- gaseous RhI2, name: rhodium diiodide: CCSD(T)//ωB97X-D3(BJ) (remark: not checked against measurements; a ground state's spin is unsure; probably a little low, as the bonds to iodine come out too short) VEA 3.53 eV
- loss of Cl⁻ from gaseous MoCl5(NH2)⁻ to give MoCl4(NH2): ωB97M-V//ωB97X-D3(BJ) (remark: not checked against measurements; far from the other functionals) dissociation energy D_0 1.94 eV
- CH3CCH(a) → CH3C(a) + CH(a) on the Si-terminated (111) surface of TiSi2 with the C54 structure: rev-vdW-DF2 (remark: not checked against measurements) reaction energy at infinite separation of the adsorbed species 0.48 eV
- Nb [Im-3m], Ir on Nb's site: RPBE + defect scattering theory residual resistivity increase per at.% of defects, dilute limit 1.88 μΩ cm per at.%
- α-cristobalite SiO2(101) with 4.9 single silanols per nm², C atom (in C3H9AlNO; bonded to 3 H and C; one of 2 alike) of the adsorbed product of the step O-AlMe(OiPr)* + NH3 → O-Al(NH2)(OiPr)* + CH4 (earlier: AlMe2(OiPr) monomer binds at O-H and loses Me as CH4), coverage 0.61 per nm²: r2SCAN ΔSCF on r2SCAN+rVV10 geometries (remark: not checked against measurements; the product may have lower forms) C 1s binding energy shift relative to C bonded to 3 H and C in gas-phase AlMe2(OiPr) -0.24 eV, initial-state part of the C 1s shift (relative to C bonded to 3 H and C in gaseous AlMe2(OiPr)) 0.45 eV, final-state (screening) part of the C 1s shift (relative to C bonded to 3 H and C in gaseous AlMe2(OiPr)) -0.69 eV
- gallium mononitride [P63mc], H interstitial at the (0001) I2 stacking fault, in the q = +1 charge state: PBEsol on r2SCAN geometries (remark: not checked against measurements) minimum segregation energy over sites in the planar fault, for the side of the polar fault on which the defect has the lower energy, negative if bound to the fault 0.015 eV, dopant segregation energy at the most favorable site near the fault, taken from the side of the polar fault with the lower dopant energy, negative values meaning segregation is favored -0.014 eV
- α-PbO2 phase of TiO2 with 1 zinc in place of titanium and 1 oxygen vacancy per 12 formula units, stress-free, lowest-energy arrangement identified: HSE06 on r2SCAN+rVV10 geometries (remark: the same calculation in r2SCAN+rVV10 missed its lab check; these methods wrongly put other TiO2 phases below rutile; the α-PbO2-type cell's phonons weren't tested) total energy referenced to the rutile polymorph 15.7 meV per formula unit
- individual Ir adatom on a one-atom-thick Pt overlayer lattice-matched to its Ir(111) substrate: r2SCAN+rVV10 (remark: this method missed its lab check on metal adatoms; functionals disagree on its spin; the added element's arrangement is assumed) adatom adsorption energy, E_ads = E(slab+atom) − E(slab) − E(atom) -4.318 eV
- ZrCp(NMe2)3 adsorbed on Si0.5Ge0.5(100)-(2×1), with one H on each dimer atom, coverage 0.82 per nm², intact: r2SCAN+rVV10 (remark: one random arrangement of the alloy) net Bader charge of the adsorbate 0.01 e, vacuum-level change caused by the adsorbate -0.25 eV
- AlN(0001), with three F for every four top Al atoms, etch step *AlF2 + HCl(g) → *AlF2-Cl + H (on 1 N) (HCl splitting its H-Cl bond), in-plane supercell area: 1.00 nm2: r2SCAN+rVV10 (remark: the polar slab has an unscreened field; the saddle covers only a later part of the step) Al-Cl separation at the saddle point (bond formed in the reaction) 2.23 Å, Cl-H separation at the saddle point (bond broken in the reaction) 1.51 Å, lower bound on the imaginary frequency of the first-order saddle point 890 cm⁻¹
- zinc-blende indium monophosphide, Au replacing In, in the q = -2 charge state: HSE on-site IFC of Au (isotropic) 4.1 eV/Å²
- Ce-alloyed polar Pca2₁ HfO2 with Ce on 18.8% of cation sites, 0 GPa, one Hf26Ce6O64 quasirandom supercell, spatially uniform +P to −P switching, tetragonal pathway: GGA-PBEsol (remark: the same calculation in r2SCAN+rVV10 missed its lab check; real films switch at far lower fields) E_c,int from the path's maximum slope, forward direction 9.6 MV/cm, intrinsic E_c from the steepest slope of the path (backward) 8.6 MV/cm